orthorhombic MoO₃ | rev-vdW-DF2 | ΔE relative to Cmcm: -17.36 meV/atom
rocksalt SnTe [Fm3̄m] | MACE-MPA-0 (machine-learned potential) (remark: doubtful: it includes the strain energy of another functional's geometry) | ΔE relative to Cmcm: -41.26 meV/atom
B2 AgCl | GGA-PBEsol | ΔE relative to Cmcm: 65.22 meV/atom
clausthalite (PbSe), initial symmetry R3m | r2SCAN+rVV10 | ΔE relative to Cmcm: -34.21 meV/atom